Calculated properties

PBEsol run on BaBiAs [#11], in the BaSbAs lattice finished: theoretical VBM–CBM gap = 0.0 eV
r²SCAN run on Sr₂CaGaN₃ [#123], strained +3.6% in shear between [110] and [001] (remark: doubtful: the gap is so narrow that the bands may be crossed or inverted) finished: theoretical lowest direct bandgap = 0.025 eV